crystal; symmetry; case; experiment; functional; remark; result
In5AlP4Sb2; Cm; -; -; PET-MAD-S 1.6 (machine-learned potential); -; energy of formation -0.31 eV per atom
Au4Al; Cmmm; (010) surface, 4.9 Å film; bulk Au4Al (cubic): band gap = 0 eV (metallic, no gap); DFT-r2SCAN; -; calculated band gap 0.00 eV
Fr2KYBr6(110) surface; Fm-3m; 12.4 Å thin film; -; SG4; -; ionization potential 6.11 eV
AuAg(10-11) surface; P-3m1; 9.6 Å thin film; -; r²SCAN+rVV10+SOC; -; density of states within about 0.2 eV of the Fermi level 0.278 states/eV per atom
Mg2Zn5Te7; Imm2; neutral Mg-on-Te antisite (site 4 of 4), relative to the pure elements, supercell of 28 atoms; -; DFT-r2SCAN; -; defect formation energy 3.59 eV
RuRhZnSn; F-43m; -; -; PET-OMAD-S (machine-learned potential); -; "shear modulus (Hill average) 85.94 GPa; Young's modulus (Hill average) 223.6 GPa; elastic constant C11 281.7 GPa; elastic constant C12 139.8 GPa; elastic constant C44 97.66 GPa; Poisson's ratio (Hill average) 0.301"
Ta2MoPd; P4/mmm; (110) surface, 9.1 Å film; -; DFT-PBEsol; doubtful; density of states within about 0.2 eV of the Fermi level 0.725 states/eV per atom
TiAl3 (titanium trialuminide); -; (111) film, ≈9-Å-thick layer; -; r²SCAN-L; -; work function 4.34 eV
TaVSn2Se8; P-1; -; -; r²SCAN+D3(BJ); -; energy of formation -0.63 eV per atom
ZrPtSe2Te2; P-3m1; neutral Te interstitial, relative to the pure elements, supercell of 24 atoms; -; r²SCAN+rVV10; -; defect formation energy 2.62 eV
Y2GeCl2; R-3m; sheet, 2 layers; -; r²SCAN+D3(BJ); -; ionization potential 4.41 eV
ordered Mg0.125Zn0.875O; Cm; neutral vacancy on the Zn sublattice (site 6 of 7), calculated in a cell of 32 atoms; -; DFT-HSE06; -; "calculated widest gap near the Fermi level 1.866 eV; calculated gap between filled and empty levels 0.339 eV; net spin moment of the cell 2 μB; largest spin moment on one atom 0.520 μB"